Compound, System, Functional, HOMO level [eV], LUMO eigenvalue (state may have diffuse character) [eV], Solvation energy from a continuum solvent model [kJ mol⁻¹], μ about the COM [D]
[Co(NH3)(H2O)5]³⁺(aq), "octahedral, singlet", ωB97M-V/SMD//B3LYP-D4 with no outer waters, -13.021, -1.366, -2020.3, 5.36